- 4H-GeC (P6_3mc): GFN1-xTB (tight binding) (remark: without LO-TO splitting) maximum zone-center phonon frequency (no LO-TO splitting) 685 cm⁻¹
- intermetallic Pt2CuAl (P4/mmm), uniaxial ε_[001] = +3.6%, ε⊥ = 0: DFT (PBEsol) (remark: without LO-TO splitting) maximum zone-center phonon frequency (no LO-TO splitting) 234 cm⁻¹